ZnO:Cd (8.33 cat%), layered hexagonal structure with the layers fixed flat, in-plane cell vectors of the wurtzite phase's (0001) plane scaled by +2% biaxial strain, one special quasi-random Zn44Cd4O48 cell by LDA (remark: not checked against measurements) => unit-cell parameter a 3.282 Å, unit-cell parameter c 4.694 Å
perovskite-type BaTiO3 in which calcium replaces 2 of the barium atoms and zirconium replaces 2 of the titanium atoms in 8 formula units, Cm structure, one quasi-random supercell, no external stress, pseudo-cubic axes a, b, c from shortest to longest by r2SCAN+rVV10 (remark: not checked against measurements; its symmetry isn't settled) => cell parameter a 3.992 Å, lattice parameter b 3.992 Å, c-axis length 4.123 Å, cell volume divided by the number of formula units 65.72 Å³, mean metal–anion–metal bridging angle between octahedra 171.3 deg, greatest deviation of any interaxial angle from 90° 0.4 deg
AlN in the NaCl (B1) structure containing 16.7% magnesium and 16.7% germanium on the metal sites, relaxed lattice parameters and positions (zero stress), one Al32Mg8Ge8N48 SQS, no configurational averaging by PBEsol (remark: not checked against measurements) => unit-cell parameter a 4.109 Å
Mg-substituted BeO in the zinc blende structure, with a Mg cation site fraction of 50%, relaxed lattice parameters and positions (zero stress), one Be24Mg24O48 SQS, no configurational averaging by PBEsol (remark: not checked against measurements) => unit-cell parameter a 4.186 Å
layered hexagonal phase of AlN with hafnium on 6.25% of the cation sites and a compensating cation-vacancy concentration of 2.08% of those sites, constrained to stay flat, in-plane cell vectors of the wurtzite phase's (0001) plane scaled by 0% biaxial strain, one special quasi-random Al44Hf3N48 cell by r²SCAN (remark: not checked against measurements) => unit-cell parameter a 3.142 Å, unit-cell parameter c 4.504 Å
zinc blende ZnO with Li on 16.7% of the cation sites and Ga on 16.7% of the cation sites, stress-free, one quasi-random Zn32Li8Ga8O48 cell by PBEsol (remark: not checked against measurements) => unit-cell parameter a 4.510 Å
rock-salt Zn0.67Mg0.33O with 12.5% La substitution and 6.25% compensating cation vacancies (both per cation site), relaxed lattice parameters and positions (zero stress), one Zn23Mg16La6O48 SQS, no configurational averaging by LDA (remark: not checked against measurements) => unit-cell parameter a 4.364 Å
Be-alloyed rock-salt CaO containing 4 Be in place of Ca per 16 formula units, one quasirandom arrangement, vanishing stress tensor, sp. gr. P1, pseudocubic directions labeled so that a ≤ b ≤ c by PBEsol (remark: not checked against measurements) => cell parameter a 4.664 Å, lattice parameter b 4.718 Å, c-axis length 4.745 Å, cell volume divided by the number of formula units 26.01 Å³, greatest deviation of any interaxial angle from 90° 4.4 deg
perovskite-type SrZrO3 with 2 Y on the Zr sublattice and 1 vacancy on the O sublattice per 8 formula units, lowest-energy configuration found, zero stress, space group Pm, pseudocubic axes with a ≤ b ≤ c by LDA (remark: not checked against measurements) => cell parameter a 4.063 Å, lattice parameter b 4.093 Å, c-axis length 4.102 Å, cell volume divided by the number of formula units 68.22 Å³, mean metal–anion–metal bridging angle between octahedra 152.4 deg, greatest deviation of any interaxial angle from 90° 0.8 deg
zinc-blende phase of ZnO in which lithium substitution for 8.33% of the cations is compensated by vacancies on 4.17% of the oxygen sublattice, relaxed lattice parameters and positions (zero stress), one Zn44Li4O46 SQS, no configurational averaging by r2SCAN+rVV10 (remark: not checked against measurements) => unit-cell parameter a 4.544 Å
zinc-blende-type Al0.75Sc0.25N alloyed with Zn and Zr at cation fractions of 4.17% and 4.17%, respectively, relaxed lattice parameters and positions (zero stress), one Al32Sc12Zr2Zn2N48 SQS, no configurational averaging by r²SCAN (remark: not checked against measurements) => unit-cell parameter a 4.530 Å
B-doped anatase TiO2 with 1 B on the Ti sublattice and 1 H at interstitial sites per 16 f.u., most stable arrangement identified, P1 cell fully relaxed at 0 GPa, ideal anatase axis convention with a ≤ b by r2SCAN+rVV10 (remark: not checked against measurements) => cell parameter a 3.768 Å, lattice parameter b 3.780 Å, c-axis length 9.515 Å, cell volume divided by the number of formula units 33.88 Å³, greatest deviation of any interaxial angle from 90° 0.8 deg
VAl3 in I4/mmm, D022 structure by RPBE => a-axis lattice constant 3.794 Å, c-axis length 8.362 Å
perovskite BaZrO3 supercell of 8 formula units with 1 Zr replaced by Mg and another 2 by Nb, lowest-energy config. found, stress = 0, SG P4/m, pseudocubic a ≤ b ≤ c by LDA (remark: not checked against measurements) => cell parameter a 4.105 Å, lattice parameter b 4.105 Å, c-axis length 4.112 Å, cell volume divided by the number of formula units 69.28 Å³, mean metal–anion–metal bridging angle between octahedra 174.2 deg
zb-AlN supercell whose cation sublattice is 8.33% titanium and whose anion sublattice is 8.33% carbon, relaxed lattice parameters and positions (zero stress), one Al44Ti4C4N44 SQS, no configurational averaging by PBEsol (remark: not checked against measurements) => unit-cell parameter a 4.408 Å
Gd/F co-substituted polar orthorhombic Hf0.5Zr0.5O2, Gd at 12.5% of the cation sublattice and F at 6.25% of the anion sublattice, relaxed lattice parameters and positions (zero stress), one Hf14Zr14Gd4O60F4 SQS, no configurational averaging by r2SCAN+rVV10 (remark: not checked against measurements) => unit-cell parameter a 5.291 Å, lattice constant b 5.091 Å, unit-cell parameter c 5.129 Å